a-GaZnO (Ga:Zn = 1:5), O atom (bonded to 2 Ga and 2 Zn at 1.88 to 2.29 Å), pristine, quenched model 6
functional: LAK on r²SCAN geometries
remark: such values missed their lab check; a learned potential made the glass
oxygen-17 quadrupolar coupling C_Q: 2.97 MHz

amorphous In-Ga oxide (In:Ga = 1:5), O atom (bonded to 1 In and 3 Ga; to 1 In and 2 Ga without the defect; 2.97 Å from the defect) at interstitial H (charge -1; as a hydroxyl; nearest metals Ga at 2.3 Å, Ga at 2.5 Å, Ga at 2.6 Å, Ga at 2.7 Å and Ga at 2.9 Å)
functional: LAK on r²SCAN geometries
remark: such values missed their lab check; a learned potential made the glass; metals trap two of the electrons, and in HSE06 such forms are almost never as stable as charge +1; includes a lasting rearrangement of the glass
oxygen-17 quadrupolar coupling C_Q: 3.72 MHz

a-GaZnO (Ga:Zn = 2:1), O atom (bonded to 2 Ga and 1 Zn; 3.24 Å from the defect) at an O vacancy (charge +2; the missing O was bonded to 2 Ga and 1 Zn; nearest metals Ga at 1.9 Å, Ga at 2.2 Å, Zn at 2.5 Å, Ga at 3.4 Å and Ga at 3.5 Å)
functional: HSE06 on r²SCAN geometries
remark: such values missed their lab check; a learned potential made the glass
oxygen-17 quadrupolar coupling C_Q: 5.19 MHz

amorphous Ga-Zn oxide (Ga:Zn = 5:1), O atom (bonded to 3 Ga; 3.17 Å from the defect) (the higher in coupling of 2 such) at an O vacancy (charge +2; the missing O was bonded to 3 Ga; nearest metals Ga at 1.9 Å, Ga at 2.8 Å, Ga at 2.9 Å, Ga at 3.1 Å and Ga at 3.6 Å)
functional: HSE06 on r²SCAN geometries
remark: such values missed their lab check; a learned potential made the glass; includes a lasting rearrangement of the glass
oxygen-17 quadrupolar coupling C_Q: 6.61 MHz

a-InZnO (In:Zn = 2:1), O atom (bonded to 2 In and 1 Zn at 1.91 to 2.26 Å), pristine, quenched model 4
functional: LAK on r²SCAN geometries
remark: such values missed their lab check; a learned potential made the glass
oxygen-17 quadrupolar coupling C_Q: 3.21 MHz

a-GaZnO (Ga:Zn = 1:2), O atom (bonded to 1 Ga and 3 Zn; 2.70 Å from the defect) at interstitial H (charge -1; as H on metal; nearest metals Zn at 1.6 Å, Zn at 2.0 Å, Zn at 2.7 Å, Zn at 2.9 Å and Zn at 3.0 Å)
functional: HSE06 on r²SCAN geometries
remark: such values missed their lab check; a learned potential made the glass; usually not the lowest form at this charge; includes a lasting rearrangement of the glass
oxygen-17 quadrupolar coupling C_Q: -3.34 MHz

a-InGaO (In:Ga = 2:1), O atom (bonded to 2 In and 1 Ga; 3.19 Å from the defect) at an O vacancy holding two H (charge +2; as one H on metal and a hydroxyl; the missing O was bonded to 2 In and 2 Ga; nearest metals Ga at 1.9 Å, In at 2.2 Å, In at 2.3 Å, Ga at 3.3 Å and Ga at 3.5 Å)
functional: HSE06 on r²SCAN geometries
remark: such values missed their lab check; a learned potential made the glass
oxygen-17 quadrupolar coupling C_Q: 4.08 MHz

amorphous In-Ga-Zn oxide (In:Ga:Zn = 3:2:1), O atom (bonded to 1 In, 2 Ga and 1 Zn; 2.83 Å from the defect) at an O vacancy holding one H (charge -1; as H on metal; the missing O was bonded to 2 In, 1 Ga and 1 Zn; nearest metals Ga at 2.1 Å, In at 2.1 Å, Zn at 2.5 Å, In at 2.5 Å and In at 3.6 Å)
functional: r2SCAN meta-GGA
remark: such values missed their lab check; a learned potential made the glass; metals trap two of the electrons, and in HSE06 such forms are almost never as stable as charge +1; includes a lasting rearrangement of the glass
oxygen-17 quadrupolar coupling C_Q: 2.98 MHz
quadrupolar asymmetry: 0.54

a-In–Ga–Zn–O with cation ratio In:Ga:Zn = 2:3:1, O atom (bonded to 1 In, 1 Ga and 1 Zn; 3.01 Å from the defect) at an O vacancy (charge 0; the missing O was bonded to 3 In; nearest metals In at 1.4 Å, In at 2.1 Å, In at 2.2 Å, Ga at 3.1 Å and Zn at 3.3 Å)
functional: HSE06 on r²SCAN geometries
remark: such values missed their lab check; a learned potential made the glass
oxygen-17 quadrupolar coupling C_Q: 2.76 MHz

a-InGaO (In:Ga = 1:2), O atom (bonded to 1 In and 3 Ga; to 3 Ga without the defect; 3.61 Å from the defect) at an O vacancy holding two H (charge +2; as one H on metal and a hydroxyl; the missing O was bonded to 2 In and 1 Ga; nearest metals Ga at 1.9 Å, In at 2.3 Å, In at 2.4 Å, In at 3.4 Å and Ga at 3.5 Å)
functional: LAK on r²SCAN geometries
remark: such values missed their lab check; a learned potential made the glass; includes a lasting rearrangement of the glass
oxygen-17 quadrupolar coupling C_Q: -5.23 MHz

a-In–Ga–Zn–O with cation ratio In:Ga:Zn = 3:1:2, O atom (bonded to 1 In, 1 Ga and 1 Zn; 2.73 Å from the defect) at an O vacancy with one H 2.1 Å away (charge -1; as H on metal; the missing O was bonded to 3 In; the metals nearest to the vacant site are In at 1.8 Å, In at 2.1 Å, In at 2.5 Å, In at 3.7 Å and In at 3.7 Å)
functional: LAK on r²SCAN geometries
remark: such values missed their lab check; a learned potential made the glass; the structure isn't a minimum in HSE06; it may ionize in a larger cell; metals trap two of the electrons, and in HSE06 such forms are almost never as stable as charge +1; the sign means little, as η is near 1
oxygen-17 quadrupolar coupling C_Q: 4.17 MHz

a-In–Ga–Zn–O with cation ratio In:Ga:Zn = 3:1:1, O atom (bonded to 2 In, 1 Ga and 1 Zn at 1.85 to 2.64 Å), pristine, quenched model 7
functional: LAK on r²SCAN geometries
remark: such values missed their lab check; a learned potential made the glass
oxygen-17 quadrupolar coupling C_Q: 3.52 MHz

a-InGaO (In:Ga = 3:1), O atom (bonded to 4 In; 3.73 Å from the defect) at interstitial H (charge -1; as a hydroxyl; nearest metals Ga at 2.3 Å, In at 2.7 Å, In at 2.8 Å, In at 2.9 Å and In at 3.1 Å)
functional: r2SCAN meta-GGA
remark: such values missed their lab check; a learned potential made the glass; metals trap two of the electrons, and in HSE06 such forms are almost never as stable as charge +1; includes a lasting rearrangement of the glass
oxygen-17 quadrupolar coupling C_Q: 1.43 MHz
quadrupolar asymmetry: 0.38

a-In–Ga–Zn–O with cation ratio In:Ga:Zn = 1:4:1, O atom (bonded to 2 Ga and 1 Zn at 1.88 to 1.94 Å), pristine, quenched model 4
functional: r²SCAN with semicore states
remark: such values missed their lab check; a learned potential made the glass; the sign means little, as η is near 1
oxygen-17 quadrupolar coupling C_Q: 3.30 MHz

a-InGaO (In:Ga = 1:1), O atom (bonded to 3 Ga; 3.48 Å from the defect) at an O vacancy with one H 2.5 Å away (charge -1; as H on metal; the missing O was bonded to 3 In; the metals nearest to the vacant site are In at 1.6 Å, In at 1.9 Å, In at 2.2 Å, Ga at 3.2 Å and In at 3.5 Å)
functional: LAK on r²SCAN geometries
remark: such values missed their lab check; a learned potential made the glass; metals trap two of the electrons, and in HSE06 such forms are almost never as stable as charge +1
oxygen-17 quadrupolar coupling C_Q: 5.85 MHz

amorphous In2O3, O atom (bonded to 5 In; 2.48 Å from the defect) at an O vacancy holding two H (charge +2; as one H on metal and a hydroxyl; the missing O was bonded to 3 In; nearest metals In at 2.2 Å, In at 2.3 Å, In at 2.4 Å, In at 3.2 Å and In at 3.2 Å)
functional: HSE06 on r²SCAN geometries
remark: such values missed their lab check; a learned potential made the glass
oxygen-17 quadrupolar coupling C_Q: -2.86 MHz

a-In–Ga–Zn–O with cation ratio In:Ga:Zn = 1:2:1, O atom (bonded to 1 In, 1 Ga and 2 Zn; 3.76 Å from the defect) at an O vacancy holding one H (charge +1; as H on metal; the missing O was bonded to 1 In and 2 Zn; nearest metals Zn at 1.9 Å, In at 1.9 Å, Zn at 1.9 Å, Ga at 3.5 Å and Ga at 3.7 Å)
functional: r2SCAN meta-GGA
remark: such values missed their lab check; a learned potential made the glass; includes a lasting rearrangement of the glass; the sign means little, as η is near 1
oxygen-17 quadrupolar coupling C_Q: -1.11 MHz
quadrupolar asymmetry: 0.95

a-GaZnO (Ga:Zn = 1:1), O atom (bonded to 2 Ga and 1 Zn; 3.35 Å from the defect) at interstitial H (charge -1; as H on metal; nearest metals Zn at 1.7 Å, Zn at 1.7 Å, Zn at 2.8 Å, Zn at 3.1 Å and Ga at 3.2 Å)
functional: LAK on r²SCAN geometries
remark: such values missed their lab check; a learned potential made the glass; usually not the lowest form at this charge
oxygen-17 quadrupolar coupling C_Q: 4.68 MHz

a-In–Ga–Zn–O with cation ratio In:Ga:Zn = 1:3:6, O atom (bonded to 1 In and 2 Zn at 1.84 to 2.13 Å), pristine, quenched model 8
functional: r²SCAN with semicore states
remark: such values missed their lab check; a learned potential made the glass
oxygen-17 quadrupolar coupling C_Q: 5.72 MHz

amorphous In-Ga-Zn oxide (In:Ga:Zn = 1:1:4), O atom (bonded to 1 In and 3 Zn; 3.77 Å from the defect) at an O vacancy (charge +2; the missing O was bonded to 2 In and 2 Zn; nearest metals Zn at 2.2 Å, Zn at 2.2 Å, Ga at 2.7 Å, In at 2.8 Å and In at 2.9 Å)
functional: r2SCAN meta-GGA
remark: such values missed their lab check; a learned potential made the glass
oxygen-17 quadrupolar coupling C_Q: 2.81 MHz
quadrupolar asymmetry: 0.24

a-InZnO (In:Zn = 5:1), O atom (of a hydroxyl; neighbours Zn at 2.04 Å (which has 4 O), In at 2.25 Å (6 O), In at 2.37 Å (6 O); H at 0.969 Å; 0.97 Å from the defect) at interstitial H (charge +1; as a hydroxyl; nearest metals Zn at 2.3 Å, Zn at 2.3 Å, In at 2.5 Å, In at 2.6 Å and In at 2.7 Å)
functional: HSE06 on r²SCAN geometries
remark: such values missed their lab check; a learned potential made the glass
oxygen-17 quadrupolar coupling C_Q: -5.98 MHz
quadrupolar asymmetry: 0.30

a-In–Ga–Zn–O with cation ratio In:Ga:Zn = 1:1:2, O atom (bonded to 2 In and 1 Zn; 2.55 Å from the defect) at an O vacancy holding two H (charge 0; as two H on metals; the missing O was bonded to 2 In and 2 Zn; nearest metals Zn at 1.8 Å, In at 2.2 Å, In at 2.4 Å, Zn at 2.6 Å and Ga at 3.3 Å)
functional: LAK on r²SCAN geometries
remark: such values missed their lab check; a learned potential made the glass
oxygen-17 quadrupolar coupling C_Q: 3.63 MHz

a-In–Ga–Zn–O with cation ratio In:Ga:Zn = 5:1:3, O atom (bonded to 3 In and 1 Zn; 2.60 Å from the defect) at an O vacancy with one H 3.7 Å away (charge +1; as H on metal; the missing O was bonded to 3 In and 1 Zn; the metals nearest to the vacant site are Zn at 1.6 Å, In at 2.1 Å, In at 2.6 Å, Zn at 3.0 Å and In at 3.0 Å)
functional: r2SCAN meta-GGA
remark: such values missed their lab check; a learned potential made the glass
oxygen-17 quadrupolar coupling C_Q: 2.29 MHz
quadrupolar asymmetry: 0.76

a-In–Ga–Zn–O with cation ratio In:Ga:Zn = 10:1:1, O atom (bonded to 2 In and 1 Ga; 3.21 Å from the defect) at an O vacancy with one H 2.3 Å away (charge -1; as H on metal; the missing O was bonded to 3 In; the metals nearest to the vacant site are In at 1.5 Å, In at 1.9 Å, In at 2.3 Å, In at 3.1 Å and In at 3.5 Å)
functional: LAK on r²SCAN geometries
remark: such values missed their lab check; a learned potential made the glass; it may ionize in a larger cell; metals trap two of the electrons, and in HSE06 such forms are almost never as stable as charge +1
oxygen-17 quadrupolar coupling C_Q: 4.11 MHz

amorphous InGaZnO4 (cooled at 270 K/ps), O atom (bonded to 2 Ga and 1 Zn; 2.48 Å from the defect) at an O vacancy with one H 2.1 Å away (charge -1; as H on metal; the missing O was bonded to 1 Ga and 3 Zn; the metals nearest to the vacant site are Ga at 1.7 Å, Zn at 1.8 Å, Zn at 2.0 Å, Zn at 2.6 Å and Zn at 2.7 Å)
functional: LAK on r²SCAN geometries
remark: such values missed their lab check; a learned potential made the glass; it may ionize in a larger cell; metals trap two of the electrons, and in HSE06 such forms are almost never as stable as charge +1; includes a lasting rearrangement of the glass
oxygen-17 quadrupolar coupling C_Q: 5.03 MHz

amorphous In-Ga-Zn oxide (In:Ga:Zn = 4:1:1), O atom (bonded to 1 In, 1 Ga and 1 Zn; to 2 In, 1 Ga and 1 Zn without the defect; 2.71 Å from the defect) at interstitial H (charge -1; as a hydroxyl; nearest metals Ga at 2.5 Å, Ga at 2.5 Å, In at 2.6 Å, In at 2.7 Å and In at 2.8 Å)
functional: r2SCAN meta-GGA
remark: such values missed their lab check; a learned potential made the glass; the structure isn't a minimum in HSE06; metals trap two of the electrons, and in HSE06 such forms are almost never as stable as charge +1
oxygen-17 quadrupolar coupling C_Q: 3.65 MHz
quadrupolar asymmetry: 0.80

amorphous In-Zn oxide (In:Zn = 1:2), O atom (bonded to 2 In and 1 Zn at 1.95 to 2.13 Å), defect-free, quenched sample 4
functional: r²SCAN with semicore states
remark: such values missed their lab check; a learned potential made the glass
oxygen-17 quadrupolar coupling C_Q: 3.02 MHz

a-In–Ga–Zn–O with cation ratio In:Ga:Zn = 2:1:2, O atom (bonded to 2 In and 1 Ga; 2.85 Å from the defect) at interstitial H (charge -1; as a hydroxyl; nearest metals Zn at 2.6 Å, In at 2.6 Å, In at 2.9 Å, In at 2.9 Å and In at 3.0 Å)
functional: r2SCAN meta-GGA
remark: such values missed their lab check; a learned potential made the glass; it may ionize in a larger cell; metals trap two of the electrons, and in HSE06 such forms are almost never as stable as charge +1
oxygen-17 quadrupolar coupling C_Q: 4.59 MHz
quadrupolar asymmetry: 0.46

amorphous Ga2O3, O atom (bonded to 3 Ga; to 4 Ga without the defect; 1.72 Å from the defect) at an O vacancy holding one H (charge +1; as H on metal; the missing O was bonded to 3 Ga; nearest metals Ga at 1.8 Å, Ga at 2.1 Å, Ga at 2.4 Å, Ga at 3.2 Å and Ga at 3.5 Å)
functional: r2SCAN meta-GGA
remark: such values missed their lab check; a learned potential made the glass
oxygen-17 quadrupolar coupling C_Q: 5.53 MHz
quadrupolar asymmetry: 0.58

a-InZnO (In:Zn = 1:1), O atom (bonded to 3 In; 3.26 Å from the defect) at an O vacancy (charge 0; the missing O was bonded to 1 In and 3 Zn; nearest metals In at 1.9 Å, Zn at 2.0 Å, Zn at 2.3 Å, Zn at 2.4 Å and In at 2.9 Å)
functional: LAK on r²SCAN geometries
remark: such values missed their lab check; a learned potential made the glass; it may ionize in a larger cell
oxygen-17 quadrupolar coupling C_Q: 2.50 MHz